Simulation summary

transition-state theory on ωB97M-V//r2SCAN+rVV10 run on amorphous HfO2 with 6.7 OH per nm², reaction HfCl4 → HfCl3* + Cl* at a full inhibitor layer of butyltrihydroxysilane (bound by Si(nBu)(OH)3 + OH* → SiC4H11O3* + H2O; 4.2 per nm²), 1.19 nm² cell, gas at 10 Pa (remark: not checked against measurements; a lower path may exist; from a constrained structure, not a true saddle; one patch of a glass that a learned potential made; the reference layer relaxed to a lower form; the top is only an upper limit; the top may be a constrained point on the way into the layer; with estimated vibrations) finished: log10 k_fwd (k_fwd in s⁻¹, adsorbed reactant) at 250 °C = 4.3